Computed values

Crystal & Symmetry & System & Functional & Remark & Result \\
\hline
T′-phase lanthanum cuprate & - & - & DFT-PBEsol & - & lowest optical phonon frequency at Γ (imaginary shown as negative) 123.4 1/cm \\
Sc$_{6}$WO$_{12}$ (scandium tungsten oxide) & R$\bar{3}$ & - & DFT-HSE06 & - & lowest optical phonon frequency at Γ (imaginary shown as negative) 135.0 1/cm \\
Nb3Cu2 & I4/mmm & - & DFT-PBEsol & - & lowest optical phonon frequency at Γ (imaginary shown as negative) 104.9 1/cm \\
TiN & P-62m & - & WC & - & lowest optical phonon frequency at Γ (imaginary shown as negative) 193.2 1/cm \\
RbCdYBr$_{5}$Cl & P1 & - & DFT-r2SCAN & - & lowest optical phonon frequency at Γ (imaginary shown as negative) 32.94 1/cm; ε$_{∞}$ (isotropic average) 2.870; n$_{avg}$ (long-wavelength limit, mean over directions) 1.694 \\
Nb4Ta4SiGe3 & Amm2 & - & MACE-MPA-0 (machine-learned potential) & - & lowest optical phonon frequency at Γ (imaginary shown as negative) -43.16 1/cm \\
Rb2LiBi & Cmcm & -1% biaxial strain in the (001) plane & vdW-DF-C09 & - & lowest optical phonon frequency at Γ (imaginary shown as negative) 41.63 1/cm \\
HgHfF$_{6}$ (mercury hafnium fluoride) & R$\bar{3}$ & - & SevenNet-0+D3(BJ) (machine-learned potential) & doubtful: it relaxed to a cell whose proportions differ from the given one's by over 8% & lowest optical phonon frequency at Γ (imaginary shown as negative) 82.60 1/cm \\
AsSI (arsenic sulfoiodide) & C2/m & - & MACE-MPA-0+D3(BJ) (machine-learned potential) & - & lowest optical phonon frequency at Γ (imaginary shown as negative) -44.64 1/cm \\
Mo-Pd compound MoPd$_{4}$ & R$\bar{3}$m & - & MACE-MPA-0 (machine-learned potential) & - & lowest optical phonon frequency at Γ (imaginary shown as negative) 59.27 1/cm \\
ZnCd2Al2S6 & P1 & on the lattice of ZnCd2Al2Se6 & DFT-PBEsol & - & lowest optical phonon frequency at Γ (imaginary shown as negative) 51.47 1/cm; ε$_{∞}$ (isotropic average) 5.258; n$_{avg}$ (long-wavelength limit, mean over directions) 2.293 \\
Ga$_{2}$Br$_{4}$ICl & Cm & - & HSE06+D3 & - & lowest optical phonon frequency at Γ (imaginary shown as negative) 59.01 1/cm \\